Relaxed structures from a DFT study of In on Ga's site at the Ga core of the perfect 60° dislocation in GaP (F-43m)

They can include metastable forms and reference structures, such as a clean host or a free molecule. Learned potentials proposed many of the starting structures, and made any amorphous part.

The defect in the dipole's cell (Ga287InP288, charge -2), relaxed in r2SCAN:
576
Lattice="18.2202 -18.9769 -0.8794 21.7806 18.9769 0.4988 0 0 15.4207" pbc="T T T"
P 23.837 -0.397 -0.201
P 22.105 -3.561 0.007
Ga 17.612 -2.767 -0.012
Ga 24.317 -2.739 0.009
P 20.059 -6.722 0.145
Ga 22.276 -5.927 0.125
P 15.464 -3.607 0.069
P 29.16 -3.273 0.146
P 19.859 -16.206 0.187
Ga 15.485 -15.426 0.233
Ga 22.144 -15.409 0.188
P 22.299 -13.035 0.216
Ga 17.855 -12.253 0.241
Ga 24.571 -12.272 0.234
P 17.899 -9.89 0.244
P 24.62 -9.875 0.212
Ga 20.114 -9.088 0.202
Ga 26.875 -9.059 0.25
P 26.877 -6.639 0.185
Ga 15.629 -5.956 0.203
Ga 29.13 -5.725 0.241
P 15.642 -13.063 0.298
P 10.664 -0.659 0.265
Ga 13.517 -9.125 0.358
P 13.464 -6.795 0.36
Ga 11.186 -2.928 0.384
P 11.322 -9.901 0.482
Ga 31.638 -2.597 0.46
Ga 9.105 -6.132 0.589
P 38.919 -0.42 0.624
P 32.193 -0.264 0.555
Ga 34.518 0.419 0.602
P 6.882 -6.782 0.696
P 9.097 -3.843 0.706
Ga 4.988 -2.746 0.841
P 35.046 2.754 0.788
Ga 33.107 6.759 0.919
P 5.532 -0.427 1.032
Ga 7.876 0.3 1.042
Ga 1.189 0.424 1.005
Ga 30.894 3.806 0.955
P 30.884 6.107 1.029
P 8.492 2.634 1.106
Ga 28.664 9.879 1.132
P 28.727 3.045 1.192
Ga 10.912 3.323 1.232
P 10.88 5.779 1.212
Ga 26.487 6.831 1.245
P 13.133 9.089 1.231
P 26.452 9.153 1.245
P 24.331 5.953 1.334
Ga 13.126 6.665 1.284
P 19.876 9.076 1.335
Ga 15.394 9.869 1.307
Ga 22.093 9.881 1.316
P 22.15 12.245 1.336
P 15.461 12.253 1.307
Ga 17.73 13.035 1.346
Ga 24.364 13.07 1.305
P 15.622 2.729 1.418
Ga 24.464 3.598 1.399
P 17.695 5.911 1.367
Ga 19.915 6.709 1.37
P 17.945 15.402 1.406
P 24.542 15.426 1.373
Ga 20.222 16.214 1.415
P 13.861 -0.511 1.5
P 22.309 2.755 1.481
Ga 17.84 3.541 1.452
Ga 16.009 0.37 1.601
P 20.518 -0.42 1.694
P 27.152 -0.331 1.71
Ga 22.69 0.406 1.683
P 18.75 -3.572 1.938
Ga 20.937 -2.767 1.905
Ga 29.069 0.877 1.9
P 25.57 -3.502 1.973
Ga 14.343 -2.811 1.978
Ga 27.833 -2.636 2.013
P 16.534 -16.23 2.149
Ga 18.779 -15.406 2.119
Ga 21.188 -12.243 2.143
P 21.239 -9.871 2.132
Ga 23.48 -9.083 2.129
P 16.739 -6.744 2.131
P 23.444 -6.702 2.067
Ga 18.928 -5.932 2.065
Ga 25.682 -5.882 2.089
P 18.947 -13.041 2.162
Ga 14.585 -12.248 2.241
P 27.997 -9.907 2.196
Ga 16.8 -9.097 2.177
P 30.266 -6.603 2.199
P 14.607 -9.906 2.271
Ga 12.367 -6.035 2.304
Ga 32.56 -5.873 2.334
P 12.254 -3.715 2.29
Ga 10.221 -9.165 2.433
P 32.726 -3.487 2.383
Ga 35.072 -2.744 2.445
P 10.198 -6.858 2.49
P 35.568 -0.407 2.527
Ga 37.858 0.402 2.544
Ga 5.844 -5.968 2.648
Ga 31.362 0.674 2.585
P 5.936 -3.629 2.744
Ga 8.146 -2.97 2.673
Ga 34.081 3.63 2.74
P 34.164 5.964 2.828
P 2.231 -0.395 2.921
P 31.883 2.953 2.857
P 8.766 -0.703 2.996
Ga 4.514 0.416 2.956
P 5.018 2.756 2.992
Ga 7.367 3.48 3.028
P 7.467 5.878 3.048
Ga 29.797 6.828 2.986
P 29.768 9.141 3.038
Ga 9.751 6.637 3.119
Ga 12.009 9.94 3.136
P 12.171 2.613 3.199
Ga 27.657 3.767 3.152
P 14.302 5.888 3.235
P 27.597 6.082 3.152
P 16.524 9.069 3.24
P 23.184 9.09 3.241
Ga 25.377 9.915 3.189
P 25.412 12.258 3.22
Ga 12.618 0.242 3.317
P 25.573 2.806 3.335
Ga 14.407 3.497 3.304
P 21.037 5.92 3.306
Ga 16.545 6.69 3.281
Ga 23.232 6.733 3.265
Ga 18.763 9.864 3.261
P 18.832 12.233 3.27
Ga 21.072 13.04 3.271
P 21.281 15.402 3.329
Ga 23.522 16.244 3.314
P 19.002 2.748 3.406
Ga 21.193 3.557 3.394
P 17.189 -0.425 3.575
P 23.856 -0.407 3.649
Ga 19.366 0.393 3.582
Ga 26 0.48 3.607
Ga 17.611 -2.767 3.843
P 15.463 -3.608 3.924
P 22.119 -3.559 3.858
Ga 24.34 -2.749 3.864
P 19.858 -16.204 4.037
Ga 22.144 -15.408 4.04
P 20.062 -6.72 4
P 26.88 -6.64 4.041
Ga 22.281 -5.926 3.98
P 29.171 -3.285 4.017
Ga 15.492 -15.423 4.093
P 22.299 -13.034 4.07
Ga 17.857 -12.251 4.097
Ga 24.572 -12.271 4.089
P 17.901 -9.888 4.1
P 24.621 -9.874 4.067
Ga 20.116 -9.086 4.057
Ga 26.877 -9.061 4.105
Ga 15.628 -5.956 4.058
Ga 29.137 -5.741 4.1
P 10.662 -0.661 4.121
P 15.644 -13.061 4.155
Ga 13.516 -9.128 4.214
P 13.464 -6.797 4.216
Ga 11.184 -2.931 4.24
P 11.321 -9.905 4.339
Ga 31.642 -2.624 4.294
Ga 9.103 -6.135 4.444
P 38.922 -0.419 4.453
P 32.268 -0.305 4.484
Ga 34.575 0.418 4.479
P 6.881 -6.787 4.552
P 9.095 -3.845 4.561
Ga 4.991 -2.745 4.696
P 35.053 2.759 4.653
Ga 1.191 0.425 4.846
Ga 30.896 3.786 4.834
Ga 33.107 6.755 4.781
P 5.532 -0.426 4.887
Ga 7.876 0.301 4.898
P 30.886 6.091 4.889
P 8.492 2.635 4.961
Ga 28.663 9.874 4.988
P 28.736 3.006 5.069
Ga 10.912 3.324 5.087
P 10.88 5.78 5.067
Ga 13.126 6.665 5.139
Ga 26.505 6.789 5.107
P 13.132 9.089 5.085
P 26.459 9.122 5.098
P 15.458 12.263 5.144
P 17.695 5.908 5.221
P 24.337 5.942 5.19
Ga 19.913 6.708 5.225
P 19.875 9.075 5.19
Ga 15.392 9.874 5.152
Ga 22.091 9.882 5.172
P 22.151 12.245 5.191
Ga 17.729 13.035 5.194
Ga 24.363 13.075 5.157
P 17.937 15.402 5.24
P 24.545 15.429 5.227
P 15.619 2.728 5.273
P 22.323 2.751 5.335
Ga 17.838 3.538 5.307
Ga 24.484 3.587 5.269
Ga 20.22 16.215 5.259
P 13.859 -0.512 5.354
P 20.531 -0.418 5.545
Ga 16.007 0.369 5.454
Ga 22.71 0.402 5.544
P 27.172 -0.336 5.585
P 18.751 -3.571 5.789
P 25.574 -3.505 5.834
Ga 14.342 -2.812 5.832
Ga 20.939 -2.767 5.756
Ga 29.103 0.847 5.843
P 23.445 -6.703 5.922
Ga 18.928 -5.931 5.919
Ga 25.684 -5.884 5.947
Ga 27.84 -2.644 5.884
P 16.548 -16.228 6.004
Ga 18.788 -15.404 5.974
P 18.952 -13.039 6.016
Ga 21.191 -12.242 5.998
P 21.24 -9.871 5.987
Ga 16.8 -9.097 6.032
Ga 23.481 -9.083 5.985
P 16.739 -6.743 5.985
Ga 14.586 -12.248 6.099
P 14.607 -9.905 6.127
P 27.996 -9.91 6.052
P 30.267 -6.611 6.06
P 12.253 -3.716 6.146
Ga 12.366 -6.037 6.16
Ga 32.564 -5.892 6.183
P 32.743 -3.515 6.201
Ga 10.219 -9.168 6.29
P 10.197 -6.86 6.345
Ga 35.089 -2.753 6.293
P 35.642 -0.423 6.371
Ga 37.905 0.401 6.389
Ga 5.843 -5.966 6.502
Ga 8.146 -2.969 6.529
Ga 31.406 0.669 6.483
P 5.935 -3.628 6.599
Ga 34.082 3.631 6.61
P 31.885 2.954 6.739
P 34.166 5.964 6.689
P 2.223 -0.392 6.772
Ga 4.509 0.416 6.81
P 5.015 2.756 6.846
Ga 29.793 6.821 6.846
P 8.765 -0.702 6.851
Ga 7.365 3.48 6.882
P 7.466 5.878 6.903
P 29.766 9.135 6.892
P 27.608 6.037 7.019
Ga 9.75 6.635 6.974
Ga 12.009 9.935 6.992
Ga 25.374 9.921 7.027
P 12.17 2.614 7.054
Ga 27.697 3.705 7.09
P 14.301 5.889 7.09
Ga 16.544 6.691 7.132
Ga 23.232 6.729 7.118
P 16.523 9.07 7.088
P 23.184 9.088 7.093
Ga 18.762 9.865 7.115
P 18.83 12.235 7.121
P 25.41 12.261 7.067
Ga 21.07 13.043 7.124
Ga 12.618 0.242 7.172
P 25.584 2.788 7.202
Ga 14.407 3.498 7.159
Ga 21.195 3.556 7.245
P 21.036 5.919 7.158
P 21.278 15.406 7.177
Ga 23.52 16.246 7.166
P 19.002 2.748 7.258
P 17.186 -0.426 7.425
Ga 19.363 0.392 7.429
P 23.867 -0.407 7.509
Ga 26.028 0.46 7.507
P 22.108 -3.563 7.709
Ga 17.612 -2.768 7.696
Ga 24.325 -2.752 7.716
Ga 22.277 -5.929 7.833
P 15.463 -3.608 7.778
P 19.861 -16.204 7.894
Ga 15.502 -15.422 7.949
Ga 22.145 -15.408 7.897
P 22.299 -13.035 7.925
Ga 24.571 -12.272 7.944
P 24.62 -9.876 7.922
Ga 20.115 -9.088 7.912
P 20.06 -6.722 7.854
P 26.878 -6.642 7.899
Ga 15.627 -5.956 7.912
P 29.175 -3.284 7.878
P 15.65 -13.061 8.01
Ga 17.861 -12.251 7.952
P 17.901 -9.889 7.954
Ga 26.875 -9.062 7.962
Ga 29.135 -5.735 7.957
P 10.662 -0.66 7.976
Ga 13.514 -9.129 8.07
P 13.463 -6.798 8.07
Ga 11.185 -2.929 8.095
Ga 31.676 -2.648 8.113
P 11.319 -9.908 8.194
Ga 9.104 -6.133 8.299
P 32.401 -0.364 8.285
P 38.929 -0.418 8.317
Ga 34.656 0.405 8.315
P 6.881 -6.783 8.405
P 9.096 -3.843 8.416
P 35.07 2.755 8.509
Ga 4.986 -2.745 8.551
Ga 33.098 6.75 8.641
P 5.527 -0.425 8.742
Ga 1.195 0.425 8.706
Ga 30.85 3.777 8.711
P 30.875 6.086 8.747
Ga 7.872 0.301 8.753
P 8.49 2.634 8.816
Ga 28.662 9.878 8.84
Ga 10.91 3.323 8.943
P 10.879 5.779 8.922
Ga 26.489 6.821 8.935
P 13.132 9.087 8.942
P 26.451 9.146 8.937
P 28.739 2.904 9.017
P 24.335 5.939 9.039
Ga 13.125 6.664 8.995
P 19.874 9.077 9.045
Ga 15.394 9.865 9.004
Ga 22.091 9.884 9.025
P 15.462 12.247 8.993
P 22.148 12.248 9.045
Ga 17.729 13.032 9.05
Ga 24.362 13.072 9.01
P 15.621 2.729 9.127
Ga 24.483 3.579 9.127
P 17.694 5.913 9.076
Ga 19.914 6.709 9.079
P 17.95 15.399 9.092
P 24.538 15.429 9.082
Ga 20.227 16.216 9.112
P 13.861 -0.51 9.209
P 22.316 2.752 9.186
Ga 17.839 3.541 9.16
Ga 16.011 0.371 9.308
P 20.513 -0.422 9.39
Ga 22.684 0.4 9.386
P 27.201 -0.329 9.464
P 18.748 -3.573 9.645
Ga 20.936 -2.769 9.61
P 25.536 -3.519 9.68
Ga 14.344 -2.81 9.687
Ga 27.775 -2.631 9.703
Ga 18.788 -15.406 9.831
P 21.236 -9.875 9.842
Ga 23.475 -9.09 9.84
P 16.739 -6.742 9.84
P 23.434 -6.712 9.777
Ga 18.928 -5.932 9.774
Ga 25.668 -5.893 9.799
P 16.551 -16.23 9.863
P 18.951 -13.041 9.873
Ga 21.189 -12.246 9.854
P 27.995 -9.911 9.908
Ga 16.802 -9.095 9.887
P 30.264 -6.607 9.917
Ga 14.59 -12.244 9.952
P 14.609 -9.902 9.982
Ga 12.368 -6.033 10.014
Ga 32.571 -5.904 10.031
P 12.255 -3.713 10.001
P 32.784 -3.546 9.999
Ga 10.22 -9.161 10.144
Ga 35.1 -2.753 10.14
Ga 29.119 0.773 10.137
P 10.199 -6.854 10.199
Ga 31.477 0.634 10.195
P 35.645 -0.423 10.25
Ga 37.903 0.398 10.257
Ga 5.843 -5.966 10.356
Ga 8.145 -2.969 10.383
P 5.934 -3.627 10.454
Ga 34.083 3.634 10.461
P 34.173 5.967 10.541
P 2.22 -0.393 10.634
P 31.898 2.946 10.572
P 8.765 -0.702 10.706
Ga 4.507 0.415 10.668
P 5.014 2.755 10.703
Ga 7.365 3.479 10.738
Ga 29.782 6.837 10.694
P 29.768 9.149 10.745
P 7.465 5.877 10.759
Ga 9.75 6.634 10.829
Ga 12.007 9.938 10.848
P 12.171 2.614 10.909
Ga 27.654 3.821 10.865
P 14.302 5.89 10.946
P 27.573 6.127 10.857
P 16.52 9.077 10.949
P 23.183 9.091 10.946
Ga 25.375 9.918 10.884
P 25.41 12.26 10.922
Ga 12.62 0.243 11.027
P 25.588 2.781 11.048
Ga 14.409 3.498 11.014
P 21.038 5.92 11.012
Ga 16.544 6.696 10.99
Ga 23.234 6.732 10.967
Ga 18.761 9.868 10.971
P 18.827 12.238 10.981
Ga 21.067 13.044 10.981
P 21.27 15.408 11.039
Ga 23.515 16.245 11.025
P 19 2.749 11.112
Ga 21.193 3.556 11.097
P 17.189 -0.425 11.282
Ga 19.365 0.393 11.286
Ga 25.958 0.414 11.315
P 23.797 -0.413 11.353
P 15.465 -3.606 11.634
P 22.1 -3.569 11.568
Ga 17.613 -2.767 11.552
Ga 24.312 -2.748 11.571
P 20.057 -6.725 11.71
Ga 22.273 -5.933 11.69
P 29.021 -3.318 11.711
P 19.858 -16.207 11.753
Ga 15.506 -15.414 11.805
Ga 22.143 -15.411 11.754
P 22.297 -13.039 11.782
Ga 24.568 -12.277 11.8
Ga 17.862 -12.249 11.808
P 17.9 -9.888 11.81
P 24.613 -9.883 11.778
Ga 20.114 -9.089 11.768
Ga 26.866 -9.072 11.817
P 26.857 -6.658 11.753
Ga 15.63 -5.954 11.768
Ga 29.102 -5.755 11.81
P 10.663 -0.658 11.831
P 15.652 -13.056 11.865
Ga 13.518 -9.123 11.924
P 13.466 -6.794 11.926
Ga 11.185 -2.928 11.949
P 11.324 -9.897 12.048
In 31.558 -2.582 11.998
Ga 9.104 -6.132 12.154
P 38.918 -0.419 12.189
P 32.38 -0.179 12.19
Ga 34.638 0.433 12.188
P 6.882 -6.78 12.261
P 9.097 -3.842 12.271
Ga 4.986 -2.746 12.407
P 35.081 2.77 12.362
Ga 30.87 3.805 12.533
Ga 33.105 6.764 12.487
P 5.528 -0.426 12.598
Ga 7.873 0.301 12.608
Ga 1.188 0.423 12.57
P 30.884 6.11 12.591
Ga 29.072 0.821 12.727
P 8.491 2.635 12.672
Ga 28.662 9.881 12.696
P 28.688 3.114 12.794
Ga 10.912 3.324 12.798
P 10.88 5.78 12.778
Ga 26.483 6.832 12.806
P 13.132 9.091 12.797
P 26.45 9.155 12.806
Ga 24.476 3.585 12.95
P 17.695 5.912 12.932
P 24.331 5.945 12.894
Ga 13.126 6.666 12.85
Ga 19.915 6.71 12.933
P 19.875 9.078 12.9
Ga 15.391 9.88 12.868
Ga 22.092 9.884 12.88
P 22.148 12.247 12.901
P 15.454 12.269 12.865
Ga 17.725 13.038 12.91
Ga 24.362 13.071 12.866
P 24.539 15.428 12.938
P 15.621 2.729 12.983
P 22.312 2.754 13.042
Ga 17.839 3.541 13.016
P 17.928 15.405 12.963
Ga 20.212 16.216 12.976
P 13.862 -0.51 13.064
Ga 16.011 0.371 13.164
P 20.511 -0.421 13.258
P 27.127 -0.297 13.296
Ga 22.681 0.403 13.251
P 18.748 -3.574 13.502
P 25.535 -3.505 13.547
Ga 14.344 -2.81 13.543
Ga 20.934 -2.768 13.468
P 23.436 -6.708 13.634
Ga 18.927 -5.933 13.63
Ga 27.761 -2.586 13.584
P 16.547 -16.231 13.72
Ga 18.786 -15.407 13.689
P 18.95 -13.041 13.729
Ga 21.189 -12.245 13.71
P 21.237 -9.874 13.698
Ga 16.799 -9.098 13.743
Ga 23.476 -9.086 13.696
P 16.738 -6.745 13.696
Ga 25.67 -5.882 13.658
Ga 14.58 -12.251 13.806
P 14.606 -9.907 13.837
P 27.996 -9.91 13.763
P 30.264 -6.602 13.769
Ga 12.368 -6.033 13.87
Ga 32.568 -5.89 13.92
P 12.255 -3.713 13.856
Ga 10.221 -9.161 13.998
P 32.775 -3.526 14.032
Ga 35.09 -2.748 14.029
Ga 31.153 0.688 14.048
P 10.199 -6.854 14.055
P 35.614 -0.415 14.123
Ga 37.882 0.399 14.128
Ga 5.844 -5.966 14.213
Ga 8.146 -2.969 14.239
P 5.935 -3.627 14.309
Ga 34.053 3.618 14.302
P 31.856 2.932 14.421
P 34.161 5.957 14.391
P 2.222 -0.396 14.492
Ga 4.508 0.414 14.524
Ga 29.787 6.833 14.545
P 8.767 -0.702 14.561
P 5.015 2.755 14.559
Ga 7.365 3.479 14.594
P 7.466 5.877 14.615
P 29.768 9.146 14.601
Ga 27.633 3.802 14.72
P 27.579 6.115 14.728
Ga 9.75 6.635 14.685
Ga 12.008 9.941 14.703
Ga 25.373 9.924 14.747
P 12.172 2.614 14.764
P 14.303 5.89 14.801
Ga 16.545 6.695 14.845
Ga 23.231 6.732 14.823
P 16.521 9.077 14.805
P 23.184 9.091 14.803
Ga 18.762 9.867 14.827
P 18.828 12.238 14.836
P 25.41 12.264 14.782
Ga 21.069 13.043 14.837
Ga 12.62 0.243 14.883
P 25.56 2.817 14.905
Ga 14.409 3.498 14.87
P 21.036 5.921 14.869
P 21.271 15.406 14.895
Ga 23.516 16.242 14.881
P 19 2.748 14.97
Ga 21.192 3.558 14.952
P 17.186 -0.426 15.141
Ga 19.361 0.393 15.147
Ga 25.985 0.487 15.151
